DFT results

## Co2PtNi (space group Pmmm)
PET-OMat-S (machine-learned potential) results
bulk modulus B: 180 GPa

## CO₂ (space group P4₂/mnm, No. 136), under 2 GPa pressure
DFT-LDA results
calculated E_g: 6.6 eV

## As2SSe2 (space group R-3m), +2.4% uniaxial strain along [11-20]
TM results
hole effective mass (harmonic mean over directions): 0.388 m_e

## W2Fe3Si (space group P63/mmc), spins 120° order
AM05 results
magnetic moment per atom: 0.0 Bohr magnetons per atom

## Y₂RuZnC (space group P4/mmm, No. 123)
r2SCAN meta-GGA results
calculated E_g: 0.0 eV

## LaLuV2O8 (space group I-4m2)
r2SCAN+rVV10 results
effective mass of electrons: 1.22 m_e

## Rb₂FeF₅ (space group P4/mmm, No. 123)
DD-r2SCANH results
calculated E_g: 9.3 eV

## fluorite-type SiO₂ (space group Fm-3m, No. 225)
BKS (force field) results
E − E(C2/m): 781.0 meV atom⁻¹

## Al₄GaSb₅ (space group I-4, No. 82)
r2SCAN meta-GGA results
elastic constant C13: 40.04 GPa
elastic constant C33: 86.02 GPa
elastic constant C44: 41.40 GPa
ν_H: 0.253
empirically estimated Vickers hardness: 4.949 GPa
v_L (polycrystal): 4.728 km s⁻¹

## wurtzite MgS (space group P63mc)
HSE06 hybrid DFT results
E_form: -1.6 eV atom⁻¹
lab value: MgS (niningerite, Fm-3m): formation enthalpy = -348 kJ/mol, or -1.8 eV/atom (298.15 K)

## NiPtAgCuGa₄ (space group Pmm2, No. 25)
r2SCAN meta-GGA results
mean density of states in a window of roughly ±0.2 eV centred on E_F: 0.338 states/eV per atom

## Au₃Cd₄ (space group I4/mmm, No. 139), lattice fixed to that of Au₃Ag₄
r2SCAN meta-GGA results
mean nearest-neighbour (NN) spacing: 2.814 Å
average Cd-site bond length (10 nearest neighbors): 2.878 Å